Computed values

- C7H4FO5PZn2 in P21/c: r2SCAN+rVV10 ⟨V_Bader⟩(Zn) 9.7 Å3, ⟨V_Bader⟩(H) 6.6 Å3, ⟨V_Bader⟩(C) 11.0 Å3, ⟨V_Bader⟩(P) 3.4 Å3, ⟨V_Bader⟩(O) 15.9 Å3, ⟨V_Bader⟩(F) 13.4 Å3
- Bi2 C1 Y4 in I4/mmm, #139: r2SCAN+rVV10 imaginary part of the interband dielectric function at 0.5 eV 42, imaginary part of the interband dielectric function at 0.75 eV 25, imaginary part of the interband dielectric function at 1 eV 17, imaginary part of the interband dielectric function at 1.25 eV 12, imaginary part of the interband dielectric function at 1.5 eV 8.1, imaginary part of the interband dielectric function at 2 eV 5.5
- F6 Mn1 Sr1 in R-3, #148: r2SCAN+U in-plane (ab) electron effective mass 7.2 m_0, electron mass parallel to the c-axis 8.3 m_0
- Ca3 Fe1 Mg1 Na1 O14 Si4 in P1, #1: r2SCAN+U formation energy per atom -3.05 eV/atom
- Gd1 Nd1 S3 in Cmcm, #63: r2SCAN shifted to the HSE06 gap long-wavelength refractive index 2.55, clamped-ion dielectric permittivity ε(∞) 6.52, index of refraction n for 589 nm light 2.77, optical anisotropy Δn in the long-wavelength limit 0.097, birefringence at a wavelength of 589 nm 0.129, direct-transition absorption onset at α = 1 × 10⁴ cm⁻¹ 2.46 eV
- Na2 O4 P1 Rb1 in I-42m, #121: r2SCAN shifted to the HSE06 gap long-wavelength refractive index 1.54, clamped-ion dielectric permittivity ε(∞) 2.36, index of refraction n for 589 nm light 1.55, optical anisotropy Δn in the long-wavelength limit 0.006, birefringence at a wavelength of 589 nm 0.006, Abbe number (ν_d) 72
- La2 Mn1 Ra1 S5 in I4/mcm, #140: r2SCAN+rVV10 m*_DOS (electrons) 0.61 m_0, effective DOS N_c (T = 300 K) 1.2e+19 cm⁻³, energy difference from the first conduction band to the next with the same spin 0.35 eV, effective mass of holes 2.4 m_0, valence-band density-of-states effective mass 5.9 m_0, effective density of states in the valence band at 300 K 3.6e+20 cm⁻³
- Sc2W3Si4 in Pnma: DFT (r2SCAN) formation energy per atom -0.60 eV/atom
- Al5 Co1 Y1 in P4/mmm, #123: DFT (r2SCAN) real part of the dielectric constant at a wavelength of 633 nm 4.7, ε_2 at 633 nm 19
- HfSnCl6 in P-31c: r2SCAN+rVV10 splitting of the top two valence bands 0.00 eV
- Ag2 K2 Se4 Te1 in C2/m, #12: hybrid DFT (HSE06) calculated energy band gap 0.22 eV
- K2CeSb2S6 in C2/m, 121Sb Mössbauer spectrum: r2SCAN+rVV10 isomer shift at Sb nuclei (InSb standard) -8.56 mm/s, quadrupole coupling eQV_zz at the Sb site -1.05 mm/s, V_zz at the Sb nucleus 2.40 ×10²¹ V/m², asymmetry parameter η of the Sb EFG tensor 0.70
- Ga5 Ni1 Ru4 in P4/mmm, #123: DFT (r2SCAN) real part of the dielectric constant at a wavelength of 633 nm 1.6, ε_2 at 633 nm 8.0
- Ca2AgZn3Sn4 in P-4m2: DFT (r2SCAN) formation energy per atom -0.31 eV/atom
- Ir1 Te2 Y3 Zr3 in P-62m, #189: DFT (r2SCAN) formation energy per atom -0.91 eV/atom
- K2UBr6 in P-31m: r2SCAN+rVV10 V_zz at the K nucleus 0.69 ×10²¹ V/m², asymmetry parameter η of the K EFG tensor 0.00, magnitude of e²qQ/h at the K site 1.01 MHz, highest K NQR frequency 0.505 MHz, V_zz at the Br nucleus 8.26 ×10²¹ V/m², asymmetry parameter η of the Br EFG tensor 0.05
- Ca1 Pt9 Sr2 in R-3m, #166: DFT (r2SCAN) ⟨V_Bader⟩(Sr) 16.4 Å3, ⟨V_Bader⟩(Ca) 13.5 Å3, ⟨V_Bader⟩(Pt) 20.2 Å3
- Pt6 Rh1 Zr1 in P4/mmm, #123: DFT (r2SCAN) local magnetic moment on Rh 0.95 μB
- Cu4 Ga3 Mg1 Y2 in P-4m2, #115: DFT (r2SCAN) imaginary part of the interband dielectric function at 3 eV 9.2, imaginary part of the interband dielectric function at 5 eV 7.2
- SrZnF4 in I4/mcm: DFT (r2SCAN) calculated density 4.46 g/cm3
- Ba2CuZrSe5 in Cmc21: r2SCAN+rVV10 minimum Cu–Se interatomic distance 2.37 Å, minimum Zr–Se interatomic distance 2.65 Å, minimum Ba–Se interatomic distance 3.15 Å
- LiFeMo2O8 in P-1: r2SCAN+U linear pressure coefficient of E_g -23.2 meV/GPa, calculated change in band gap per unit volumetric strain 0.91 eV, d ln μ/d ln V of the magnetic moment μ 0.10, bulk modulus B 39.1 GPa
- Se8 Sn4 Sr1 in R-3m, #166: r2SCAN+rVV10 compression modulus 27 GPa
- Pd7 Zr1 in I4/mmm, #139: DFT (r2SCAN) average Bader charge of Zr 1.84 e, average Bader charge of Pd -0.26 e
- Y3MgRhIr2Sn2 in Amm2: DFT (r2SCAN) reflectance at 450 nm 51 %, reflectance at 550 nm 48 %, reflectance at 633 nm 48 %, reflectance at 650 nm 50 %
- Cl6 Ga1 Rb1 U1 in P-31c, #163: r2SCAN+U depth of the opposite-spin VBM below the overall VBM 0.54 eV, width of the fully spin-polarized energy window above the CBM 0.89 eV
- SrCaZnF6 in P-31c: DFT (r2SCAN) compression modulus 65 GPa
- BaPtAgIn in R3m: DFT (r2SCAN) elastic tensor component C11 108 GPa, elastic tensor component C12 59.4 GPa, elastic tensor component C13 27.1 GPa, elastic tensor component C33 67.0 GPa, elastic tensor component C44 15.1 GPa, elastic tensor component C14 -2.2 GPa
- GdZnPO in R-3m: DFT (r2SCAN) B/G ratio 1.76, longitudinal elastic wave velocity (v_l) 5.30 km s⁻¹, transverse sound velocity 3.01 km s⁻¹, v_m 3.35 km s⁻¹, θ_Debye 389 K, κ_min 0.96 W m-1 K-1
- Mn1 Rh5 S8 in F-43m, #216: DFT (r2SCAN) minimum Rh–S interatomic distance 2.34 Å, minimum Mn–S interatomic distance 2.35 Å
- Ir1 S8 Sn3 in C2/m, #12: r2SCAN+rVV10 plasma energy ħω_p 1.62 eV, v_F,rms 2.31 ×10⁵ m/s, ρ·λ 46.3 ×10⁻¹⁶ Ω m², ħω_p,min 1.13 eV, largest principal value of ω_p 2.13 eV, ρ_0λ along the best axis 30.3 ×10⁻¹⁶ Ω m²
- Ti5In3 in Cmmm: DFT (r2SCAN) elastic shear modulus 47.9 GPa, E 124 GPa, Poisson ratio 0.29, calculated density 6.40 g/cm3, bulk modulus B 101 GPa, A_U 2.3